Simulation summary

- orthorhombic NaInS2 in Pmc2_1, #26: r2SCAN ρ 3.12 g/cc, E_coh 3.41 eV/atom
- alpha-HC(NH2)2SnI3 in Amm2, #38: r²SCAN+rVV10 ρ 3.56 g/cc, ΔE vs. competing phases 61 meV atom⁻¹, E_coh 3.43 eV/atom
- tetragonal Pt2ZnGe3 in P-4m2, #115: r2SCAN ρ 10.49 g/cc, ΔE vs. competing phases 10 meV atom⁻¹, density of states at the Fermi level 0.28 per eV per atom
- orthorhombic NaTlO in Pnma, #62: r2SCAN ρ 7.16 g/cc, ΔE vs. competing phases 28 meV atom⁻¹, E_coh 3.05 eV/atom
- orthorhombic MgZn in Pmma, #51: r2SCAN ρ 4.30 g/cc, E_coh 1.67 eV/atom, density of states at the Fermi level 0.267 per eV per atom
- cubic Rb2AgBiBr6 in Fm-3m, #225: r²SCAN+rVV10 ρ 4.59 g/cc, ΔE vs. competing phases 31 meV atom⁻¹, E_coh 2.85 eV/atom
- monoclinic NaAlF4 in P2_1/c, #14: r2SCAN ρ 3.06 g/cc, ΔE vs. competing phases 11 meV atom⁻¹, E_coh 4.97 eV/atom
- trigonal Ge2(OH)3F in P31m, #157: r2SCAN ρ 3.17 g/cc, ΔE vs. competing phases 135 meV atom⁻¹, E_coh 3.91 eV/atom
- La2Ir3Al in R-3m: r2SCAN ρ 12.72 g/cc, ΔE vs. competing phases 13 meV atom⁻¹, E_coh 6.34 eV/atom, density of states at the Fermi level 0.34 per eV per atom
- orthorhombic CdBe2Br6 in Pmm2, #25: rev-vdW-DF2 ρ 4.20 g/cc, ΔE vs. competing phases 47 meV atom⁻¹
- tetragonal Cs2UO4 in I4/mmm, #139: r²SCAN+rVV10 ρ 6.65 g/cc, ΔE vs. competing phases -110 meV atom⁻¹, E_coh 5.59 eV/atom; vs experiment: density 6.57 g/cm³ (ceramic, 298 K, theoretical density from X-ray lattice parameters, hot-pressed sample, powder XRD)
- Pd2Te2I in Cmmm: r²SCAN+rVV10 ρ 7.82 g/cc, E_coh 3.29 eV/atom, density of states at the Fermi level 0.529 per eV per atom
- tetragonal TiAu2Zn in P4/mmm, #123: r2SCAN ρ 12.92 g/cc, E_coh 3.63 eV/atom, density of states at the Fermi level 0.504 per eV per atom
- tetragonal BaNiZnP4 in I-4m2, #119: r2SCAN ρ 4.81 g/cc, ΔE vs. competing phases 117 meV atom⁻¹, E_coh 3.70 eV/atom, density of states at the Fermi level 0.33 per eV per atom
- rhombohedral KInO2 in R-3m, #166: r2SCAN ρ 5.33 g/cc, ΔE vs. competing phases -117 meV atom⁻¹, E_coh 4.05 eV/atom
- hexagonal La2O3: r2SCAN ρ 6.59 g/cc, ΔE vs. competing phases -448 meV atom⁻¹, E_coh 6.96 eV/atom; vs experiment: density 6.51 g/cm³ (approximate), cohesive energy 7.0141 eV per atom (0 K)
- triclinic Hg3OCl in P-1, #2: r²SCAN+rVV10 ρ 9.31 g/cc, E_coh 1.65 eV/atom; vs experiment: Hg3OCl (poyarkovite, C2/c): density 9.88 g/cm³ (X-ray density)
- orthorhombic Pd2PtH2 in Cmc2_1, #36: r2SCAN ρ 12.90 g/cc, E_coh 3.75 eV/atom, density of states at the Fermi level 0.256 per eV per atom